Simulation summary

Formula	Symmetry	Case	Theory	Result
triclinic La4Be5B11O27F	P1, triclinic	-	r²SCAN+rVV10	density 4.78 g/cm³; energy above competing phases 16 meV/atom; cohesive energy 6.91 eV/atom
orthorhombic palladium(IV) oxide (PdO2)	Pbcn, orthorhombic	(110) face	r²SCAN+rVV10	surface energy 1.1 J/m²
orthorhombic TiGeO4	Cmmm, orthorhombic	-	DFT-HSE06	theoretical band gap 2.9 eV
tetragonal MgBeSe2	P-4m2, tetragonal	temperature: 300	Boltzmann equation in PET-MAD, on a structure that the potential relaxed and DFT didn't	share of the lattice thermal conductivity that is tunnelling between modes at 300 K by the Boltzmann equation in a learned potential 0.18 %; share of the heat-carrying phonons' scattering that is by four-phonon collisions at 300 K by the Boltzmann equation in a learned potential 7.9 %; free path beyond which half of the heat is carried at 300 K by the Boltzmann equation in a learned potential 94.6 nm; lattice thermal conductivity along a at 300 K by the Boltzmann equation in a learned potential 30.56 W/(m K); lattice thermal conductivity along b at 300 K by the Boltzmann equation in a learned potential 30.56 W/(m K); lattice thermal conductivity along c at 300 K by the Boltzmann equation in a learned potential 24.46 W/(m K)